Calculated properties

W_Ga in zinc-blende gallium(III) arsenide in F-43m, #216 (charge +1, spin 1, about Td symmetry, nucleus: As with 1 W at 2.46 Å and 3 Ga at 2.49 Å, 2.46 Å from the atom with the most spin, mean of 4 alike) was studied in HSE06 (remark: the isotropic part lacks core polarization; in a test radical the isotropic part was over 25% off the all-electron value), where its ⁷⁵As isotropic hyperfine coupling constant a_iso equals -42.0 MHz and its ⁷⁵As anisotropic hyperfine constant b (A∥ = a + 2b) equals -5.69 MHz. Within PBEsol on HSE06 geometries, As on N's site next to Mn on Ga's site in wurtzite GaN in P63mc (charge +2, spin 1, about C3v symmetry, nucleus: As with 1 Mn at 2.23 Å and 3 Ga at 2.32 Å, part of the defect, 2.23 Å from the atom with the most spin) (remark: the isotropic part lacks core polarization; in a test radical the isotropic part was over 25% off the all-electron value) is found to have a ⁷⁵As isotropic hyperfine coupling constant a_iso of -19.6 MHz and a ⁷⁵As anisotropic hyperfine constant b (A∥ = a + 2b) of -16.0 MHz.